DFT results

Mo3WNb (I4mm), (1 0 0) surface, 9.5-Å-thick slab; r2SCAN+SOC; DOS within ~0.2 eV of E_F 0.877 states/eV per atom
AgAuIn2Te8 (P-1); HSE06 hybrid DFT; average volume per atom 30.8 Å³/atom
Y3PtAu2In3 (P31m), neutral Y-on-In antisite, 27-atom cell; r2SCAN+D3(BJ)-ATM; DOS within ~0.4 eV of E_F 0.483 states/eV per atom
ScTi4In5 (P4/mmm); r2SCAN+D3(BJ); formation energy per atom -0.33 eV/atom
BaSr2O (Fd-3m), La substituting for Sr, 1 in 16; r2SCAN+rVV10 (remark: doubtful: the moment doesn't fit the electron count, so bands are partly filled on this k-mesh); total spin moment per cell 3.316 Bohr magnetons; maximum atom-resolved spin moment 0.211 Bohr magnetons
AuMgF5 (P-1), neutral Au-on-Mg antisite defect, 28-atom supercell, elemental reference states; HSE06 hybrid DFT (remark: doubtful: it includes the strain energy of another functional's geometry); energy of formation 9.14 eV
SnCs2Br2Cl2I2 (Fmmm); HSE06 hybrid DFT; theoretical electronic band gap 2.18 eV
Ru7Ba2O18 (P-1), Sn atom occupying a Ru lattice site (site 4 of 4), 1/7 substitution; r2SCAN+D3(BJ)-ATM (remark: doubtful: the cells may be in different spin or electronic states, so their differences needn't come from the stated change); DOS spin polarization near E_F -26.38 %; total spin moment per cell 4.03 Bohr magnetons